compound, case, functional, remark, result
cleavage of the Ti-O bond in Ti(OH)3-OSi(OH)3 (a model cluster for Ti silicate) by aqueous HF, "3 additional explicit waters, etchant concentration 1 mol/L, via initial coordination of the entering group to the metal", ωB97M-V/SMD//B3LYP-D4, "this method missed its lab check; includes the metal's uptake of water; the metal may hold too few waters; forms with a further bridge, which can be much lower, were left out", "ΔG of the reactant complex vs. separated reactants (25 °C) -9.0 kJ mol⁻¹; Gibbs free energy change at 25 °C from the separated reactants to transition state 1 (Ti-F bond-forming step) -6.7 kJ mol⁻¹; ΔG for forming the first intermediate, with the bond unbroken and a new non-water ligand on the metal, from the separate reactants at 25 °C -42.2 kJ mol⁻¹; ΔG(IM2) relative to isolated reactants (bond unbroken, new metal-bound group other than H₂O, T = 25 °C) -11.3 kJ mol⁻¹; Gibbs energy ΔG of the Ti–O bond-breaking transition state TS3 at 25 °C referenced to infinitely separated reactants 0.4 kJ mol⁻¹"
the aqueous oxidation of the Si-H bond of Si(SiH3)3-H (a cluster model of silicon) by Cl2, "3 further explicit waters, etchant at 1 mol/L", LC-ωPBE-D3(BJ)/SMD//B3LYP-D4, this method missed its lab check, ΔG of the reactant complex vs. separated reactants (25 °C) 25.4 kJ mol⁻¹; free energy of the product complex with respect to the isolated reactants at 25 °C -300.4 kJ mol⁻¹
aqueous oxidation of the Si-H bond of SiH2(GeH3)-H (a SiGe cluster model) by H2O2 with NH3, "3 additional explicit water molecules, 1 M preassociated etchant, stepwise oxidation", LC-ωPBE-D3(BJ)/SMD//B3LYP-D4, this method missed its lab check, "ΔG of the reactant complex vs. separated reactants (25 °C) 25.8 kJ mol⁻¹; Gibbs free energy change at 25 °C from the separated reactants to transition state 1 (Si-O bond-forming step) 61.7 kJ mol⁻¹; ΔG(INT) vs. separated reactants (adduct, 25 °C) 59.6 kJ mol⁻¹; ΔG(TS2) vs. separated reactants (H–O forming, Si–H and O–O breaking, 25 °C) 133.2 kJ mol⁻¹; free energy of the product complex with respect to the isolated reactants at 25 °C -393.0 kJ mol⁻¹"
the aqueous oxidation of the Si-C bond of Si(OH)2F-CH2SiH3 (a cluster model of SiC or SiCO) by HO2⁻, "3 further explicit waters, etchant at 1 mol/L, multistep oxidation", PBE0-D3(BJ)/SMD//B3LYP-D4, this method missed its lab check, "ΔG of the reactant complex vs. separated reactants (25 °C) -21.2 kJ mol⁻¹; Gibbs free energy change at 25 °C from the separated reactants to transition state 1 (Si-O bond-forming step) 17.5 kJ mol⁻¹; ΔG(INT) vs. separated reactants (adduct, 25 °C) -2.9 kJ mol⁻¹; Gibbs energy of TS II relative to the separated reactants, C–O bond formation, Si–C bond cleavage, O–O bond cleavage and H transfer, 25 °C 92.6 kJ mol⁻¹; free energy of the product complex with respect to the isolated reactants at 25 °C -319.7 kJ mol⁻¹"
oxidation of the Ge–H bond in the SiGe cluster model GeH2(SiH3)–H by H2SO5 in aqueous solution, "1 mol dm⁻³ preassociated etchant, 3 further water molecules treated explicitly, oxidation in one elementary step", PBE0-D3(BJ)/SMD//B3LYP-D4, this method missed its lab check, "ΔG of the reactant complex vs. separated reactants (25 °C) 29.2 kJ mol⁻¹; TS free energy vs. isolated reactants (Ge-O and H-O made, Ge-H and O-O broken, with H transfer) at 25 °C 103.5 kJ mol⁻¹; free energy of the product complex with respect to the isolated reactants at 25 °C -365.3 kJ mol⁻¹"
acid hydrolysis of the Si–C bond in Si(OH)3-CH2Si(OH)3 (a cluster model of SiC or SiCO) by H3O⁺ in aqueous solution, "dissociative mechanism, 3 additional explicit waters, etchant concentration 1 mol/L", ωB97M-V/SMD//B3LYP-D4, "this method missed its lab check; probably too high, as the hydronium must stay beside the bond", "ΔG of the reactant complex vs. separated reactants (25 °C) 31.3 kJ mol⁻¹; Gibbs free energy of the first transition state (H transfer) relative to the separated reactants at 25 °C 164.2 kJ mol⁻¹; free energy at 25 °C of the 1st intermediate, before bond scission, taking the separated reactants as zero 138.4 kJ mol⁻¹; G(TS2) − ΣG(isolated reactants) for Si–C bond breaking with H transfer at 25 °C 157.1 kJ mol⁻¹; G(INT2) − G(separated reactants) at 25 °C (bond cleaved, no new bond in its place) 142.5 kJ mol⁻¹; free energy of the product complex with respect to the isolated reactants at 25 °C -49.5 kJ mol⁻¹"
Si-N cleavage reaction in silicon nitride wet etching by aqueous OH⁻ (model cluster SiF3-NHSiF3), "3 added explicit waters, c(etchant) = 1 mol/L, along the associative path", ωB97M-V/C-PCM//B3LYP-D4, this method missed its lab check, "ΔG of the reactant complex vs. separated reactants (25 °C) -39.5 kJ mol⁻¹; ΔG_TS1 vs. isolated reactants (Si–O bond making plus 2 H transfers, T = 25 °C) -6.5 kJ mol⁻¹; ΔG for forming the first intermediate, an adduct, from the separate reactants at 25 °C -108.5 kJ mol⁻¹; Gibbs free energy of the second intermediate (adduct) relative to the separated reactants at 25 °C -73.3 kJ mol⁻¹; Gibbs free energy of the third transition state (Si–N cleavage with 2 H transfers) relative to the separated reactants at 25 °C -23.8 kJ mol⁻¹; free energy of the product complex with respect to the isolated reactants at 25 °C -123.6 kJ mol⁻¹"
Si–O bond cleavage of Si(CH3)3–OSi(OH)3 by H3PO4 together with H3O⁺ in aqueous solution (cluster model of a silylated oxide or low-k dielectric film), "explicit solvation by 3 extra waters, 1 molar etchant in preassociated form, direct channel, not via an adduct", ωB97M-V/C-PCM//B3LYP-D4, this method missed its lab check, ΔG of the reactant complex vs. separated reactants (25 °C) 36.0 kJ mol⁻¹; free energy of activation (ΔG‡) measured from the separate reactants for replacing one Si-O bond by a new Si-O bond with 2 hydrogen transfers at 25 °C 109.0 kJ mol⁻¹; free energy of the product complex with respect to the isolated reactants at 25 °C 29.7 kJ mol⁻¹
aqueous Ti-O scission with HCl as the etching species (TiF3-OTi(OH)3 cluster for TiO2), "with 3 extra waters treated explicitly, 1 mol L⁻¹ preassembled etchant, metal first coordinates the incoming group", r2SCAN-D4/SMD//B3LYP-D4, "this method missed its lab check; includes the metal's uptake of water; the metal may hold too few waters; forms with a further bridge, which can be much lower, were left out", "ΔG of the reactant complex vs. separated reactants (25 °C) -49.2 kJ mol⁻¹; Gibbs free energy change at 25 °C from the separated reactants to transition state 1 (Ti-Cl bond-forming step) -28.0 kJ mol⁻¹; ΔG for forming the first intermediate, with the bond unbroken and a new non-water ligand on the metal, from the separate reactants at 25 °C -57.2 kJ mol⁻¹; Gibbs free energy change from the isolated reactants to the second transition state (hydrogen transfer) at 25 °C -14.7 kJ mol⁻¹; Gibbs energy ΔG of the Ti–O bond-breaking transition state TS3 at 25 °C referenced to infinitely separated reactants 0.3 kJ mol⁻¹"
"Si-O scission by HO2⁻(aq) (no O-O scission in the anion, SiO2 modeled as the cluster Si(OSiH3)2(OH)-OH)", "3 added explicit waters, c(etchant) = 1 mol/L, along the associative path", r2SCAN-D4/SMD//B3LYP-D4, this method missed its lab check, "ΔG of the reactant complex vs. separated reactants (25 °C) -23.9 kJ mol⁻¹; Gibbs free energy change at 25 °C from the separated reactants to transition state 1 (Si-O bond-forming step) 23.7 kJ mol⁻¹; ΔG for forming the first intermediate, an adduct, from the separate reactants at 25 °C 4.1 kJ mol⁻¹; Gibbs free energy of the second intermediate (adduct) relative to the separated reactants at 25 °C 37.5 kJ mol⁻¹; Gibbs energy ΔG of the Si–O bond-breaking transition state TS3 at 25 °C referenced to infinitely separated reactants 44.1 kJ mol⁻¹; free energy of the product complex with respect to the isolated reactants at 25 °C -8.2 kJ mol⁻¹"
the aqueous cleavage of the Si-O bond of Si(CH3)F2-OSiH3 (a cluster model of a low-k organosilicate) by H3PO4, "3 further explicit waters, etchant at 1 mol/L, associative path", ωB97M-V/C-PCM//B3LYP-D4, this method missed its lab check, "ΔG of the reactant complex vs. separated reactants (25 °C) 39.3 kJ mol⁻¹; Gibbs free energy change at 25 °C from the separated reactants to transition state 1 (Si-O bond-forming step) 53.5 kJ mol⁻¹; ΔG for forming the first intermediate, an adduct, from the separate reactants at 25 °C 48.6 kJ mol⁻¹; Gibbs free energy change from the isolated reactants to the second transition state (hydrogen transfer) at 25 °C 71.2 kJ mol⁻¹; Gibbs free energy of the second intermediate (adduct) relative to the separated reactants at 25 °C 63.4 kJ mol⁻¹; free energy of the product complex with respect to the isolated reactants at 25 °C 38.6 kJ mol⁻¹"
"HF-induced rupture of the Zn–O bond of Zn(OH)(H2O)2–OIn(OH)2(H2O) in aqueous medium (cluster representing an oxide of In, Ga, Zn or Sn, like IGZO or ITO)", "3 additional explicit waters, etchant concentration 1 mol/L, via initial coordination of the entering group to the metal", PBE0-D3(BJ)/SMD//B3LYP-D4, "this method missed its lab check; includes the metal's uptake of water; the metal may hold too few waters; forms with a further bridge, which can be much lower, were left out", "ΔG of the reactant complex vs. separated reactants (25 °C) -23.3 kJ mol⁻¹; Gibbs free energy change at 25 °C from the separated reactants to transition state 1 (Zn-F bond-forming step) -8.2 kJ mol⁻¹; G(TS2) − G(separated reactants), Zn–O forming, Zn–O breaking, 25 °C 5.4 kJ mol⁻¹"
"aqueous scission of the Ge-Ge bond in Ge(OH)-Ge by OH⁻ at the corner of a 10-atom germanium cage terminated with H, a cluster model of Ge (111)", "direct mechanism with no adduct intermediate, 3 additional explicit waters, etchant concentration 1 mol/L", r2SCAN-D4/SMD//B3LYP-D4, this method missed its lab check, "ΔG of the reactant complex vs. separated reactants (25 °C) 4.6 kJ mol⁻¹; G(intermediate) − G(separated reactants) at 25 °C (bond broken, new group on the center) 55.8 kJ mol⁻¹; Gibbs free energy change from the isolated reactants to the second transition state (hydrogen transfer) at 25 °C 76.2 kJ mol⁻¹; free energy of the product complex with respect to the isolated reactants at 25 °C 28.3 kJ mol⁻¹"
oxidation of edge-site SiH-H at its Si-H bond on a Si₁₀ cage cluster capped with H (a model of the silicon (100) surface) by H2O2 in the presence of HCl in water, "1 mol dm⁻³ preassociated etchant, 3 further water molecules treated explicitly, oxidation in one elementary step", PBE0-D3(BJ)/SMD//B3LYP-D4, this method missed its lab check, "ΔG of the reactant complex vs. separated reactants (25 °C) 30.5 kJ mol⁻¹; TS free energy vs. isolated reactants (Si-O and H-O made, Si-H and O-O broken, with H transfer) at 25 °C 115.3 kJ mol⁻¹; free energy of the product complex with respect to the isolated reactants at 25 °C -397.9 kJ mol⁻¹"
hydrolytic cleavage in water of the silicon–chlorine bond on a halogen-etched silicon surface modeled as a Si(SiH3)3–Cl cluster, "adduct-free direct route in pure H₂O, 6 explicit waters in addition to the reactants", r2SCAN-D4/SMD//B3LYP-D4, this method missed its lab check, "ΔG of the reactant complex vs. separated reactants (25 °C) 25.5 kJ mol⁻¹; ΔG‡ relative to separated reactants (Si-O forming, Si-Cl breaking, H transfer, 25 °C) 33.9 kJ mol⁻¹; free energy of the product complex with respect to the isolated reactants at 25 °C -10.0 kJ mol⁻¹"
aqueous reaction of H3PO4 with Si(NH2)2(OH)–NHSiH3 (a molecular model of silicon nitride) to cleave the Si–N linkage, "with 1 more explicit water and 1 M etchant, adduct-forming associative path", ωB97M-V/C-PCM//B3LYP-D4, this method missed its lab check, "ΔG of the reactant complex vs. separated reactants (25 °C) -15.5 kJ mol⁻¹; ΔG for forming the first intermediate, an adduct, from the separate reactants at 25 °C -44.3 kJ mol⁻¹; relative Gibbs energy of TS2 (2 H transfers, 25 °C, separated reactants = 0) -17.5 kJ mol⁻¹; Gibbs free energy of the second intermediate (adduct) relative to the separated reactants at 25 °C -40.8 kJ mol⁻¹; ΔG(TS3, H transfer) vs. separated reactants at 25 °C -13.5 kJ mol⁻¹; G(INT3, adduct) − G(separated reactants) at 25 °C -30.1 kJ mol⁻¹"